Task: estimate the PBEsol on r²SCAN geometries result for interstitial Ti in MoC in P-6m2 (remark: not checked against measurements; it pushes an atom of Mo off its site).
Answer: E_sol(Ti) vs. bulk Ti 6.93 eV

Q: What does LDA give for (Sc, F) co-substituted perovskite BaZrO3 (1 Sc on Zr sites and 1 F on O sites per 8 formula units) (lowest-energy ordering sampled, stress-free Pm structure, pseudocubic axes labeled so that a ≤ b ≤ c) (remark: not checked against measurements; includes local shifts around the defects)?
A: The mean Zr polar displacement ⟨u_a⟩ is 0.000 Å, the avg. Zr polar shift ∥ b is 0.024 Å and the average polar displacement of Zr along c is 0.000 Å.

Q: What does r²SCAN give for a Ga atom (bonded to 4 O; to 5 O without the defect; 2.19 Å from the defect) at an O vacancy with one H 3.0 Å away (charge -1; as H on metal; the missing O was bonded to 3 Ga; the metals nearest to the vacant site are Ga at 1.4 Å, Ga at 1.7 Å, Ga at 2.2 Å, Ga at 3.5 Å and Ga at 3.5 Å) in amorphous In-Ga-O with In:Ga = 1:5 (remark: not checked against measurements; a learned potential made the glass; metals trap two of the electrons, and in HSE06 such forms are almost never as stable as charge +1; includes a lasting rearrangement of the glass; without the cell's charged background, about 0.2 eV higher per unit of positive charge; with the core hole its sign may differ)?
A: The initial-state chemical shift of the Ga 1s binding energy from its mean in the defect-free film is 0.44 eV and the Ga 1s binding energy shift without final-state effects, relative to the same atom in the absence of the defect is 0.63 eV.

Task: estimate the r²SCAN+rVV10 result for the removal of one surface atom as AsF3(g) on F-covered GaAs(110) at a coverage of 8.9 F atoms/nm², starting from the clean surface (1.35 nm² supercell) (remark: not checked against measurements; a rebuilt layer, which a real surface needn't reach; an upper bound).
Answer: energy of removal at the most favourable site found, using surface ligands where any are needed 3.61 eV

Q: What does RPBE give for Cu2LaSi2 in I4/mmm (remark: not checked against measurements)?
A: The ρλ along the a axis at constant λ is 17.0 ×10⁻¹⁶ Ω m², the ρ₀λ product along c (constant mean free path approximation) is 14.9 ×10⁻¹⁶ Ω m² and the direction-averaged ρ₀λ product (constant mean free path approximation) is 16.2 ×10⁻¹⁶ Ω m².

Task: estimate the r²SCAN with semicore states result for an In atom (bonded to 6 O at 2.12 to 2.33 Å) in amorphous In-Ga-O with In:Ga = 1:1 (no defects, quench #6) (remark: such values missed their lab check, which had only other elements; a learned potential made the glass; the sign means little, as η is near 1).
Answer: C_Q (e²qQ/h) of ¹¹⁵In 165 MHz

Q: What does transition-state theory with Eckart tunneling on PBE0-D3(BJ)//ωB97X-D3(BJ) give for the gas-phase silylation TaI5 + SiHCl3 → Ta(SiCl3)I4 + HI (remark: not checked against measurements)?
A: The log₁₀[k_∞(100 °C)/(cm³ molec⁻¹ s⁻¹)] is -29.5, the log₁₀[k_∞(200 °C)/(cm³ molec⁻¹ s⁻¹)] is -26.6, the log₁₀[k_∞(300 °C)/(cm³ molec⁻¹ s⁻¹)] is -24.8 and the log₁₀[k_∞(400 °C)/(cm³ molec⁻¹ s⁻¹)] is -23.4.

Task: estimate the r²SCAN ΔSCF on r²SCAN+rVV10 geometries result for a surface Zn atom (bonded to 3 O, and to O of the adsorbate; 1.4 Å below the adsorbate-free surface's top heavy atom) beside the adsorbed product of the step OH* + EtOH → OEt* + H2O on hydroxylated wurtzite ZnO(0001), with 5.6 bridging OH per nm² (coverage 0.92 per nm²) (remark: the slab has an unscreened polarization field; the slab's own field lowers the top's lines by roughly 0.2 eV against the substrate's; its calibration, in a metal, may not carry over; the product may have lower forms).
Answer: binding energy E_b of the zinc 2p3/2 level with respect to the vacuum level of the surface without adsorbates (calibrated to one measured line) 1024.34 eV

Task: estimate the rev-vdW-DF2 result for the band of the bend of OH bonded to Ga and In (the 2nd highest in wavenumber of 4 such; one mode per cell) at the reacting site before the step O-H* + O-AlCl2* → (O)2AlCl* + HCl (earlier: AlCl3 monomer binds at O-H and loses Cl as HCl) on amorphous InGaZnO4 with 6.9 OH/nm² (1.2 nm² surface cell) (remark: not checked against measurements; one small patch, and a learned potential made the glass; other bonds also changed, which the equation doesn't show).
Answer: IR intensity per cell with the field normal to the surface 12 km/mol

Q: What does BEEF-vdW on rev-vdW-DF2 geometries give for an ordered monolayer of the amine C10H6F17N (R-NH2 → RNH2*, R = 1H,1H,2H,2H-perfluorodecyl) on clean Ru(0001) (grafting density 3.17 molecules/nm², 2 per simulation cell) (remark: not checked against measurements)?
A: The SAM formation energy per molecule vs the unfunctionalized surface and gas-phase precursor (negative if exothermic) is -1.67 eV and the work function of the bare surface is 5.24 eV.

Task: estimate the rev-vdW-DF2//r²SCAN+rVV10 result for the etch step *Zr + *NH2 + HCl(g) → *Zr-Cl + NH3(g) (HCl turning NH2 into NH3; once the site has reacted with 2 HCl) on clean ZrN(100) (1.36 nm² supercell) (remark: not checked against measurements; a barrierless path may exist; a better way to the gas may need less; a higher saddle may lie on the way; the saddle covers only a later part of the step).
Answer: effective barrier including desorption, defined as the largest rise from any state to a later state 1.40 eV

Q: What does PBEsol on rescaled r²SCAN geometries give for an unsupported (110) film with a thickness of 2.92 nm, made of platinum dialuminide in Fm-3m (number of atomic layers N = 14) (remark: this method missed its lab check on elements' work functions)?
A: The workfunction ϕ is 4.59 eV.

Task: estimate the harmonic transition-state theory on RPBE//rev-vdW-DF2 result for the decomposition of surface-bound SiHCl3 to surface-bound SiHCl2 and Cl on Si-terminated CoSi2(111) bearing an EtCp precoverage of 3.4 per nm² (supercell area of 1.49 nm²) (remark: the layer rearranges into a lower form than its reference; the layer has a lower arrangement that the search missed; the barrier may be too high, as the path starts above the reactants' lowest state; the barrier may be too low, as DFT didn't follow the whole path).
Answer: log10 of the site-normalized backward rate constant in s⁻¹ at unit coverages, 300 °C 7.1

Task: estimate the HSE06 result for (V_N + H) near the interface of polar-oriented GaN with overlying Si3N4 (Ga-face GaN(0001)/Si3N4, interface no. 1, 1.4 Å on the GaN side) (remark: one site in one model; a metastable level; the glass itself may hold the carrier; the passivant doesn't stay bonded at the defect; its depth differs with its charge; this method missed its lab check).
Answer: trap energy E_T − E_V for the +4/+3 transition, with respect to the GaN valence band 0.23 eV and trap energy E_T − E_V for the +3/+2 transition, with respect to the GaN valence band 0.00 eV

Task: estimate the HSE06-D3(BJ)//r²SCAN+rVV10 result for the ligand transfer F* + SiCl3(CH3) → Cl* + SiFCl2(CH3), which hands Cl to a top Ga atom (originally bonded to 5 F) on 5-coordinated surface site of GaF3 (01-12) (2.01 nm² supercell) (remark: not checked against measurements).
Answer: energy of the lowest-energy bound state located relative to the separated reactants -1.47 eV

Q: What does DD-PBE0 on HSE06 geometries give for Al on In's site next to Mo on In's site in bixbyite In2O3 in Ia-3 (charge +2, spin 1/2, on the In site with 6 O at a mean 2.18 Å and the In site with 6 O at a mean 2.19 Å, about C1 symmetry, nucleus: Mo with 6 O at 1.81 to 2.24 Å, part of the defect and with the most spin)?
A: The Voronoi atomic spin population ρ is 0.819 electrons.

Q: What does HISS give for a near-interface interstitial H atom in the Al2SiO5-on-GaN(0001) stack (3.9 Å into the GaN from interface 1, the Ga face, (0001), of GaN against Al2SiO5, bonded to 1 N at charge +1, bonded to 3 Ga at charge -1, Fermi level at the VBM of GaN, against H2 molecules) (remark: one site in one model; not checked against measurements)?
A: The ΔE_f, charge state +1 is -1.16 eV.

Q: What does r²SCAN+rVV10 give for Zn_4 on θ-TaN(0001) terminated by 1 ML NH at the next N sites (prior to any reaction with the substrate) (remark: this method missed its lab check; a larger cell may hold a lower, longer shape; the program warned about an electronic state; the slab's magnetism may be an artefact; an idealized termination)?
A: The relative energy of the upright or heaped isomer with respect to the flat-lying isomer is -0.82 eV.

Task: estimate the RPBE on r²SCAN geometries result for Pd_C in dimolybdenum carbide in Pbcn (rich limits from the elemental reference phases or the onset of spontaneous vacancy formation, neglecting secondary compound phases) (remark: not checked against measurements).
Answer: solution energy of Pd under Mo-rich conditions, relative to bulk Pd 4.88 eV and solution energy of Pd under C-rich conditions, relative to bulk Pd 5.43 eV

Q: What does r²SCAN + one-dimensional multiphonon theory with HSE06 coupling give for N on O's site in HfO2 in Pca21 (on the O site with 3 Hf neighbours at a mean 2.10 Å, net spin 0 μB at charge +1 and 1 μB at charge 0) (remark: a lower electronic state was found; the carrier changes its orbital on the way; one vibration describes it poorly; such values missed their lab check badly, and real capture can be far faster)?
A: The hole capture cross-section σ_p at 300 K via direct multiphonon emission, defect charge q = 0 before capture is 1.9e-19 cm².

Task: estimate the r²SCAN+rVV10 result for an N atom (in C8H17N2Ni; bonded to 2 C and Ni; accepting an H bond from O; one of 2 alike) of the adsorbed product of the step O-H* + Ni(iPr-amd)2 → O-Ni(iPr-amd)* + HiPr-amd (iPr-amd = N,N'-diisopropylacetamidinato) on (101) face of alpha-cristobalite SiO2 carrying 4.9 hydroxyls per square nanometre as single silanols (adsorption density 0.61 nm⁻²) (remark: the product may have lower forms).
Answer: shortest N–C bond length 1.35 Å, largest bond length d(N–C) 1.47 Å, N-Ni bond distance 2.02 Å, H···acceptor distance of the hydrogen bond accepted from O 1.80 Å and vertical distance above the highest heavy atom of the adsorbate-free surface 1.8 Å

Q: What does r²SCAN give for Ti on Mg's site next to interstitial H in MgO in Fm-3m (charge +1, atom: O with 1 Ti at 2.10 Å and 5 Mg at 2.13 to 2.21 Å, 2.1 Å from the defect)?
A: The ground-state Bader charge of O is -1.57 e and the Bader charge difference Δq of O (defective minus pristine crystal) is 0.10 e.

Task: estimate the RPBE//rev-vdW-DF2 result for the reaction CH3OH* → CH3* + OH* on Si-terminated ZrSi2(021) (axes c < a < b) (remark: not checked against measurements).
Answer: ΔE of reaction with adsorbates at infinite separation -2.05 eV

Task: estimate the PBE0-D3(BJ)/SMD//B3LYP-D4 result for Ge–O bond cleavage by F⁻ in the germanium silicate cluster model GeF3-OSi(OH)3 in aqueous solution (associative attack at 1 molar etchant, with 3 more water molecules included explicitly) (remark: this method missed its lab check).
Answer: relative Gibbs energy of the pre-reactive complex (25 °C, separated reactants as zero) 7.2 kJ mol⁻¹, Gibbs free energy of the first intermediate (adduct) relative to the separated reactants at 25 °C -73.8 kJ mol⁻¹, Gibbs energy of the Ge–O bond-forming transition state (TS2) at 25 °C measured from the reactants at infinite separation -51.1 kJ mol⁻¹, Gibbs energy ΔG of the 2nd intermediate (addition complex) relative to the infinitely separated reactants at 25 °C -81.7 kJ mol⁻¹, ΔG(TS3, 2 H transfers) vs. separated reactants at 25 °C -51.1 kJ mol⁻¹ and ΔG(INT3, adduct) vs. separated reactants at 25 °C -63.0 kJ mol⁻¹